Computed values

| formula | symmetry | system | theory | remark | result |
|---|---|---|---|---|---|
| 1T-PdSe$_2$ | No. 164 | pressurized to 2 GPa | r2SCAN+D3(BJ) | - | density of states N(E) averaged over approximately E$_F$ ± 0.2 eV 0.382 states/eV per atom; avg. Fermi velocity v$_F$ 5.711 10⁵ m/s |
| AlGaNP | No. 1 | ε_[100] = +0.75%, uniaxial | PET-MAD-S 1.6 (machine-learned potential) | without LO-TO splitting | highest optical phonon frequency at Γ 683 cm-1 |